First-principles data

SnPbSSe, two-dimensional crystal by LDA (remark: doubtful: it includes the strain energy of another functional's geometry) => enthalpy of mixing from the two-dimensional end members Sn2SSe and Pb2SSe of the same structure type -0.186 meV per atom
SnPb3S2Se2, sheet by PET-MAD-S 1.6 (machine-learned potential) => enthalpy of mixing from the two-dimensional end members Sn2SSe and Pb2SSe of the same structure type -3.316 meV per atom